Computed values

Cu3Si2Te2O13 (space group P-1, no. 2); r²SCAN+D4; volumetric mass density: 3.48 g/cm^3